Simulation summary

A nearest-neighbor V_Hf–V_O pair in polar orthorhombic HfO₂ (Pca2₁) (charge -1, spin 1/2, on the O site with 3 Hf at a mean 2.10 Å, about C1 symmetry) was studied in PBEsol on HSE06 geometries (remark: this charge is never the stable one; the electron may be partly the host's own), where its total net spin on hafnium atoms equals -0.02 electrons and its total net spin on oxygen atoms equals 1.02 electrons.